Calculated properties

formula & case & method & remark & activation barrier (from the adsorbed state) [eV] & transition-state energy (relative to the separated reactants) [eV] & reverse barrier (from the adsorbed products) [eV] & overall barrier (largest rise from any state to a later one, desorption included) [eV] \\
\hline
α-cristobalite SiO$_{2}$(101) with 4.9 single Si-OH groups per nm² & reaction O-Mn(iPr-amd)* + N2H4 → O-Mn(NHNH2)* + HiPr-amd (co-reactant's ligand exchange; following O-H* + Mn(iPr-amd)2 → O-Mn(iPr-amd)* + HiPr-amd; the grafted Mn is bonded to one O and one OH of the surface; iPr-amd = N,N'-diisopropylacetamidinato), cell cross-section 1.63 nm² parallel to the surface & RPBE//r2SCAN+rVV10 & r2SCAN+rVV10 missed its lab check on barriers; a barrierless path may exist; a lower path may exist & 0.42 & -0.14 & 0.13 & 0.64 \\